Computed values

| Crystal | Symmetry | Case | Functional | Remark | Result |
|---|---|---|---|---|---|
| Ca₂MgF₆ | P3̄1m | - | PET-MAD-S 1.6+D3(BJ) (machine-learned potential) | - | Voigt–Reuss–Hill shear modulus 36.27 GPa; aggregate Young's modulus Y (VRH) 94.77 GPa; elastic tensor component C11 144.6 GPa; elastic tensor component C12 67.96 GPa; elastic tensor component C13 63.64 GPa; elastic tensor component C33 85.81 GPa |
| ZnMgCdSSe₂ | Cc | -1.5% axial strain in the [010] direction | GGA-PBEsol | - | volume per atom 24.1 Å³ per atom |
| MoS3 | Imma | - | PBEsol+U | - | density of states N(E) averaged over approximately E_F ± 0.2 eV 0.629 states/eV per atom |
| SrSnBr6 | Fm-3m | - | DFT-LDA | - | elastic tensor component C11 62.50 GPa; elastic tensor component C12 3.91 GPa; elastic tensor component C44 0.16 GPa |
| NiPdAu2Sn8 | I4/mmm | - | MACE-MPA-0 (machine-learned potential) | - | volume per atom 24.4 Å³ per atom |
| Al₅P₄As | I4̄m2 | pressure: 2 GPa | PET-OMat-S (machine-learned potential) | - | isotropic average of the lattice thermal conductivity tensor at 300 K 43.11 W m-1 K-1; κ_L (⊥ c, 300 K) 51.02 W m-1 K-1; average κ_L at 300 K (isotopically pure) 43.11 W m-1 K-1 |
| AlGaBAs₃ | Imm2 | - | r²SCAN | - | cell length a 3.766 Å; cell length b 3.782 Å; lattice constant c 16.52 Å; volumetric mass density 4.688 g/cm^3; average nearest-neighbor distance 2.301 Å |
| Mg₂Au₂Sr₃P₄ | P3̄m1 | at the lattice parameters of Sr₃Ag₂Mg₂P₄ | GGA-PBEsol | without LO-TO splitting | ω_max(Γ) 332 cm⁻¹ |
| InZn₂MgCa | I4̄m2 | - | PET-MAD-S 1.6 (machine-learned potential) | - | volume per atom 21.9 Å³ per atom |
| Sb₂Se₂Te | R3̄m | -1% axial strain in the [112̄0] direction | r²SCAN+D3(BJ) | - | lowest zone-center optical phonon frequency (negative if imaginary) 45.95 cm⁻¹ |
| ZnTeO₄ | P2/c | pressure: 12 GPa | PET-OMat-S+D3(BJ) (machine-learned potential) | without LO-TO splitting | ω_max(Γ) 811 cm⁻¹ |
| Rh₃RuMo₂Si₂ | I4mm | -0.8% axial strain in the [110] direction | MACE-MPA-0 (machine-learned potential) | - | strain energy per atom 1.007 meV per atom; uniaxial stress σ (positive in tension) -2.976 GPa |
| Al₃AgAs₂Te₂ | P4̄m2 | ε_biax = -0.8% in the (100) plane | GGA-PBEsol | - | lowest zone-center optical phonon frequency (negative if imaginary) 29.65 cm⁻¹ |
| Co₄Nb₃TaGe₄ | P4̄3m | - | GGA-PBEsol | - | electron effective mass 0.24 mₑ |
| Al₃In₂N₂Sb₃ | R3m | - | r²SCAN+D4 | - | enthalpy of formation 0.05 eV/atom |
| Mg₂Cd₂SSe₃ | Amm2 | - | GGA-PBEsol | - | lowest zone-center optical phonon frequency (negative if imaginary) 35.04 cm⁻¹; orientationally averaged electronic relative permittivity ε_r,∞ 5.753; long-wavelength refractive index n_∞ averaged over polarisation directions 2.399 |
| WNbGe₂Si₂ | Cmmm | - | LAK | - | enthalpy of formation -0.10 eV/atom |
| NaKTeBr₆ | P312 | +1% strain along the [112̄0] axis, no transverse cell relaxation | HSE | - | computed E_gap 3.30 eV |
| VW₂Ta₃ | P4/mmm | - | SevenNet-l3i5 (machine-learned potential) | - | enthalpy of formation -0.15 eV/atom |
| Hf4Sn2Bi5Sb | Fmm2 | - | HSE03 | - | computed E_gap 0.00 eV |
| AlB₃N₄ | P4̄m2 | -1.5% axial strain in the [110] direction | GW (G₀W₀@HSE06) | - | computed E_g^dir 5.392 eV |
| NiAs-type scandium monotelluride | - | +2% axial strain in the [11̄00] direction | PET-MAD-S 1.6 (machine-learned potential) | - | lowest zone-center optical phonon frequency (negative if imaginary) 117.3 cm⁻¹ |
| Pt3Cu | P4/mmm | - | HSE | - | density of states N(E) averaged over approximately E_F ± 0.4 eV 0.869 states/eV per atom |
| strontium stannate | Cmcm | - | GGA-PBEsol | - | ω_max(Γ) of the simulation cell 654.2 cm⁻¹ |